DFT results

We ran PBEsol on Cr3Mo3Si2 (R-3) (-1% uniaxial strain along [1-100]) and found that its D(E) averaged from about 0.4 eV below to about 0.4 eV above EF is 0.614 states/eV per atom, its energy relative to the unstrained structure is 1.429 meV/atom and its uniaxial stress σ (positive in tension) is -3.549 GPa.

We ran SOGGA on Fe2V2O7 (C2/c) and found that its D(E) averaged from about 0.4 eV below to about 0.4 eV above EF is 0.498 states/eV per atom, its spin polarisation near the Fermi level is -97.60 % and its maximum spin magnetic moment on a single atom is 3.538 μB.